Computed values

CsRbK2Pd2P4 [Amm2], carriers: holes, per-atom: 0.1
functional: DFT-r2SCAN
superconducting temperature with 0.1 holes per atom in r2SCAN: 10.4 K
superconducting temperature by anisotropic theory with 0.1 holes per atom in r2SCAN: 11.3 K
electron-phonon coupling λ with 0.1 holes per atom in r2SCAN: 1.37
logarithmic mean energy of the phonons that couple with 0.1 holes per atom in r2SCAN: 8.0 meV

CdP2 (cadmium diphosphide) [I4122], carriers: holes, per-atom: 0.1
functional: DFT-r2SCAN
superconducting temperature with 0.1 holes per atom in r2SCAN: 5.3 K
superconducting temperature by anisotropic theory with 0.1 holes per atom in r2SCAN: 6.0 K
electron-phonon coupling λ with 0.1 holes per atom in r2SCAN: 0.73
logarithmic mean energy of the phonons that couple with 0.1 holes per atom in r2SCAN: 13.3 meV

Al2BiP [I-42d], carriers: holes, per-atom: 0.1
functional: DFT-r2SCAN
superconducting temperature with 0.1 holes per atom in r2SCAN: 11.0 K
superconducting temperature by anisotropic theory with 0.1 holes per atom in r2SCAN: 11.4 K
electron-phonon coupling λ with 0.1 holes per atom in r2SCAN: 1.44
logarithmic mean energy of the phonons that couple with 0.1 holes per atom in r2SCAN: 7.6 meV

zinc-blende boron monophosphide, carriers: holes, per-atom: 0.1
functional: DFT-r2SCAN
superconducting temperature with 0.1 holes per atom in r2SCAN: 2.7 K
superconducting temperature by anisotropic theory with 0.1 holes per atom in r2SCAN: 2.5 K
electron-phonon coupling λ with 0.1 holes per atom in r2SCAN: 0.40
logarithmic mean energy of the phonons that couple with 0.1 holes per atom in r2SCAN: 60.9 meV

Li2Mg2SiTe [R-3m], carriers: holes, per-atom: 0.1
functional: DFT-r2SCAN
superconducting temperature with 0.1 holes per atom in r2SCAN: 0.0 K
superconducting temperature by anisotropic theory with 0.1 holes per atom in r2SCAN: 0.0 K
electron-phonon coupling λ with 0.1 holes per atom in r2SCAN: 0.27
logarithmic mean energy of the phonons that couple with 0.1 holes per atom in r2SCAN: 19.4 meV

chalcopyrite beryllium silicon nitride, carriers: holes, per-atom: 0.1
functional: DFT-r2SCAN
superconducting temperature with 0.1 holes per atom in r2SCAN: 29.5 K
superconducting temperature by anisotropic theory with 0.1 holes per atom in r2SCAN: 30.2 K
electron-phonon coupling λ with 0.1 holes per atom in r2SCAN: 0.82
logarithmic mean energy of the phonons that couple with 0.1 holes per atom in r2SCAN: 52.5 meV

3C-carborundum, carriers: holes, per-atom: 0.1
functional: DFT-r2SCAN
superconducting temperature with 0.1 holes per atom in r2SCAN: 1.7 K
superconducting temperature by anisotropic theory with 0.1 holes per atom in r2SCAN: 1.7 K
electron-phonon coupling λ with 0.1 holes per atom in r2SCAN: 0.38
logarithmic mean energy of the phonons that couple with 0.1 holes per atom in r2SCAN: 58.7 meV
experiment: SiC (3C, F-43m): superconducting temperature 1.4 K (heavily boron-doped bulk, effective B concentration above 1e21 cm-3, approximate)

Ba4AgHgSnSb [R3m], carriers: holes, per-atom: 0.1
functional: DFT-r2SCAN
superconducting temperature with 0.1 holes per atom in r2SCAN: 0.4 K
superconducting temperature by anisotropic theory with 0.1 holes per atom in r2SCAN: 0.4 K
electron-phonon coupling λ with 0.1 holes per atom in r2SCAN: 0.45
logarithmic mean energy of the phonons that couple with 0.1 holes per atom in r2SCAN: 4.9 meV

GeTe2 (germanium ditelluride) [I-42d], carriers: holes, per-atom: 0.1
functional: DFT-r2SCAN
superconducting temperature with 0.1 holes per atom in r2SCAN: 2.0 K
superconducting temperature by anisotropic theory with 0.1 holes per atom in r2SCAN: 2.3 K
electron-phonon coupling λ with 0.1 holes per atom in r2SCAN: 0.71
logarithmic mean energy of the phonons that couple with 0.1 holes per atom in r2SCAN: 5.4 meV

cubic boron monoarsenide [F-43m], carriers: holes, per-atom: 0.1
functional: DFT-r2SCAN
superconducting temperature with 0.1 holes per atom in r2SCAN: 0.7 K
superconducting temperature by anisotropic theory with 0.1 holes per atom in r2SCAN: 0.7 K
electron-phonon coupling λ with 0.1 holes per atom in r2SCAN: 0.35
logarithmic mean energy of the phonons that couple with 0.1 holes per atom in r2SCAN: 48.3 meV

AgBS2 [I-42d], carriers: holes, per-atom: 0.1
functional: DFT-r2SCAN
superconducting temperature with 0.1 holes per atom in r2SCAN: 4.1 K
superconducting temperature by anisotropic theory with 0.1 holes per atom in r2SCAN: 4.8 K
electron-phonon coupling λ with 0.1 holes per atom in r2SCAN: 0.66
logarithmic mean energy of the phonons that couple with 0.1 holes per atom in r2SCAN: 14.7 meV

pyrite-type magnesium ditelluride, carriers: holes, per-atom: 0.1
functional: DFT-r2SCAN
superconducting temperature with 0.1 holes per atom in r2SCAN: 0.0 K
superconducting temperature by anisotropic theory with 0.1 holes per atom in r2SCAN: 0.0 K
electron-phonon coupling λ with 0.1 holes per atom in r2SCAN: 0.23
logarithmic mean energy of the phonons that couple with 0.1 holes per atom in r2SCAN: 11.8 meV